DFT results

A Sn substitutional on Sb (Sn_Sb) in Ti6VSb2 in P-62m (on 1 of 6 sublattice sites) was studied in DFT-PBEsol, where its substitution energy equals 0.51 eV.

Hf6CN in P-31c was studied in DFT-HSE06, where its elastic constant C33 equals 301.0 GPa, its elastic constant C44 equals 85.86 GPa and its Poisson's ratio (Hill average) equals 0.279.

Within DFT-HSE06, the (10-10) face of CaCuIn in P-62m (6.4-Å-thick slab) is found to have a calculated band gap of 0.00 eV.

Within HISS, the (100) surface of LaNbPO in P4/nmm (6.0 Å film) is found to have a density of states within about 0.2 eV of the Fermi level of 0.421 states/eV per atom.